First-principles data

SbFeSe3 (R3), neutral Sb interstitial, 30-atom cell by PBEsol (remark: doubtful) -> total magnetic moment per cell 0.042 μB, largest local spin magnetic moment μ_spin 2.851 μB
(11-20) rhombohedral ordered K0.5Na0.5I surface (R-3m), 4.7 Å film by PBEsol -> E_vac − E_CBM 2.0 eV
trigonal Sn6Cu5Au (P-3m1), In_Sn (site 3 of 3), 16.7% In by PBE -> lattice parameter a 4.212 angstrom, length of lattice vector c 15.57 angstrom, average distance from the dopant site to its 6 nearest neighbors 2.788 angstrom, ΔV/V (per-atom volumes) -0.773 %
delta-Pd2Al3 (P-3m1), Ni substituting for Pd, 1 in 12 by MS2 (remark: doubtful: it includes the strain energy of another functional's geometry) -> substitution energy 0.6 eV
(110) tetragonal AlRu2Ta surface (P4/mmm), 4.4 Å film by PBEsol -> ⟨dNN⟩ 2.555 angstrom, distance between the top and bottom atomic planes of the slab 2.314 angstrom, shortest nearest-neighbor distance 2.542 angstrom
rhombohedral indium oxide, Pb_In, 1 in 12 by PBE -> theoretical largest gap near EF 0.618 eV, theoretical E_gap (HOMO-LUMO) 0.000 eV [experimental value: undoped In2O3 (corundum (α), R-3c): optical gap 3.7 eV]
LaNbO4 (I41/a), (001) surface, 11.7 Å film by PBE -> ionization potential 6.9 eV
rhombohedral ordered CdTe0.375S0.125Se0.5 (R3m) by Stillinger-Weber (force field) -> volume per atom 30 Å^3/atom
orthorhombic SnPbO2 (Imma), two-dimensional crystal, 1 layer by rev-vdW-DF2 -> energy of cleavage 0.3 J m-2
CuTe, P substituting for Te in a sheet, 12.5% P by PBE (remark: doubtful) -> work function φ 4.5 eV
(11-20) rhombohedral PbSnSTe surface (R3m), 6.6 Å film by HSEsol -> E_vac − E_CBM 4.0 eV
(010) orthorhombic Pd2CoHf3Ge3 surface (Amm2), 11.8 Å film by PBE -> surface energy γ 1.9 J m-2
trigonal Al2GaP3 (P3m1) by LDA -> theoretical bandgap energy 1.4 eV
(010) monoclinic NiFeB2 surface (P21/m), 6.0 Å film by LDA -> work function φ 5.5 eV
(101) tetragonal Ru2BaP2 surface (I4/mmm), 3.8 Å film by PBEsol -> surface energy γ 1.6 J m-2
H2CrO2 (Cmc21), sheet, 2 layers by r²SCAN+rVV10 (remark: not the ground state) -> vertical distance between the top and bottom atoms 11.49 angstrom, mean layer spacing 5.534 angstrom
tetragonal HfTi2CN2 (I4/mmm) by PBEsol -> bulk modulus B0 275 GPa
monoclinic ordered In0.5Ga3Al1.5SbP6 (C2) by PET-OMAD-S (machine-learned potential) (remark: doubtful: the cell and its end members may not have kept one structure) -> mixing enthalpy with respect to Amm2 InGa2AlP4 and Amm2 SbGa2AlP4 -0.583 meV/atom
In2Al2As3Sb (R3m), Si substituting for Sb, 1 in 4 by PBE (remark: doubtful: the moment doesn't fit the electron count, so bands are partly filled on this k-mesh) -> total magnetic moment per cell 0.556 μB, largest local spin magnetic moment μ_spin 0.120 μB
rhombohedral antimony telluride (R-3m), two-dimensional crystal, 1 layer by HSE06+D3(BJ) -> ionization potential 5.1 eV
TiNbN2 (P3m1), (11-20) surface, 4.8 Å film by PBE -> work function φ 3.5 eV
monoclinic ordered Sn0.25Si0.25Ge0.5O2 (P2) by MS2 (remark: doubtful: it includes the strain energy of another functional's geometry) -> formation energy per atom -2.0 eV per atom
WCoAl (P3112), (0001) surface, 4.3 Å film by LDA -> ⟨dNN⟩ 2.428 angstrom, distance between the top and bottom atomic planes of the slab 2.853 angstrom, shortest nearest-neighbor distance 2.363 angstrom
SnSiO4 (Cmmm) by HSEsol -> theoretical bandgap energy 3.9 eV